DFT results

DFT-PBEsol predicts that SnCa4As7 [Cm] (remark: doubtful) has a ΔH_mix relative to CaSn2 (Cmcm) and CaAs2 (Cmcm) of -2.507 meV atom⁻¹.